Simulation summary

1. Sr0.75Ba0.25Bi2Ta2O9 (I4/mmm), random alloy: hybrid DFT (HSE06) (remark: The cell didn't keep the structure that is given, since the atoms of one kind of site moved 0.44 Å together, so its values are those of a distorted form) calculated band gap in the presence of spin-orbit coupling 3.34 eV, calculated lowest direct bandgap 4.20 eV
2. ferrocolumbite (Nb2FeO6), vacancy-mediated O self-diffusion, ion charge: -2, path: the easiest: r²SCAN+U on a learned potential's paths Em 1.02 eV
3. orthorhombic YF3 (Pnma), V(F), site 8d at 0.17 0.56 0.88: r²SCAN with HSE06 band edges (remark: further charges may be stable) spectral width of the emission at room temperature (h⁺ capture, initial q = 0) 0.79 eV
4. SnTiCa2Si2O10 (P-1), Pr(Ca): r²SCAN with HSE06 band edges (remark: further charges may be stable; 4f levels left out) E(1+/0) - E_VBM 3.81 eV, donor ionization energy (1+/0) 1.23 eV
5. AgAl(Te0.25S0.75)2 (I-42d), random alloy: r²SCAN+rVV10 alloy formation energy relative to the end members 29.4 meV/atom, alloy interaction parameter 0.314 eV per shared site, ρ 4.46 g/cm^3, V/V_Vegard − 1 -0.5 %
6. AlGaCu2Se2S2 (C2), (11-1) surface plane, S termination above Ga, from the bulk band edges: DFT (r2SCAN) E_vac − E_CBM 4.1 eV
7. B1 PbS, (100) surface plane, PbS termination above PbS, from the bulk band edges: hybrid DFT (HSE06) E_vac − E_CBM 3.5 eV; vs experiment: PbS (Fm-3m): electron affinity 4.6 eV (300 K)
8. BaSi7N10 (Pc), N(i): r²SCAN with HSE06 band edges zero-phonon transition energy for hole capture by the q = -1 defect 3.06 eV, lattice reorganization energy λ (h⁺ capture, initial q = -1) 1.43 eV, luminescence peak if a centre of charge -1 captures a hole radiatively 1.63 eV, spectral width of the emission at room temperature (h⁺ capture, initial q = -1) 0.81 eV
9. 2H-MoS2, Cl(S)-Se(S) complex: hybrid DFT (HSE06) pairing energy for Cl(S)^1+ + Se(S)^0 ⇌ (Cl(S)-Se(S))^1+ (isolated defects minus complex) 0.00 eV
10. half-Heusler YPdSb (F-43m), (110) surface, ending in YPdSb over YPdSb: DFT (r2SCAN) direction-averaged surface stress (tensile positive) 1.1 N/m
11. Pd2BaSe4 (P2_1/m), (201) surface plane, 3 Se termination above BaPdSe: r²SCAN+rVV10 change in distance of the outermost Se atoms from the slab midplane on relaxation 0.31 Å
12. monoclinic HfO2 (P21/c), S on O's site next to Sn on Hf's site: hybrid DFT (HSE06) (remark: the host may rearrange around S_O–Sn_Hf(+6); S_O–Sn_Hf(+6) may not be converged; the host may rearrange around S_O(+6); S_O(+6) may not be converged; a level of S_O–Sn_Hf may be missing) pairing energy for S(O)^6+ + Sn(Hf)^0 ⇌ (S(O)-Sn(Hf))^6+ (isolated defects minus complex) 0.31 eV